- substrate-free ZrO2 film with a thickness of 5 cation layers, cut parallel to the (111) plane of the polar Pca21 crystal, polarization axis c, -1.5% applied biaxial strain, adsorbate-free: r2SCAN on r2SCAN+rVV10 geometries (remark: not checked against measurements; includes the effect of the field from its faces' net charge) excess energy per surface area (mean of both faces, relative to the equally strained crystal) 1.294 J/m², energy relative to the bulk monoclinic (P21/c) phase without strain 432.7 meV per cation
- substrate-free HfO2 film with a thickness of 5 cation layers, cut parallel to the (111) plane of the polar Pca21 crystal, polar axis ∥ c, surface O-to-F exchange (2 F per O) at a coverage of 2 exchanged O per 45 Å² on each face: one-shot HSE06 on r2SCAN+rVV10 orbitals and geometries (remark: not checked against measurements; includes the effect of the field from its faces' net charge; it may have no barrier to the lower form; only metastable) excess energy per surface area (mean of both faces, relative to the crystal and free HF and H2O at 0 K) -0.027 J/m², energy relative to the bulk monoclinic (P21/c) phase and free HF and H2O at 0 K 64.3 meV per cation, energy change from the bare film (per O replaced by 2 F, taking up HF and giving off H2O, negative if favorable) -1.940 eV
- substrate-free Hf0.5Zr0.5O2 film with a thickness of 8 cation layers, cut parallel to the (101) plane of the polar Pca21 crystal, [001] polar axis, Hf and Zr on alternating atomic planes, H2O adsorbed on both surfaces at 1 per 37 Å² each: LDA on r2SCAN+rVV10 geometries (remark: not checked against measurements; includes the effect of the field from its faces' net charge; it may have no barrier to the lower form; only metastable) excess energy per surface area (mean of both faces, relative to the crystal and free H2O at 0 K) 0.960 J/m², energy relative to the bulk monoclinic (P21/c) phase and free H2O at 0 K 319.1 meV per cation